First-principles data

Q: What does GGA-PBEsol give for UCoSn(10-10) (P-62m, no. 189) (thickness t = 12.0 Å)?
A: The net magnetic moment is 0.7 μB per atom.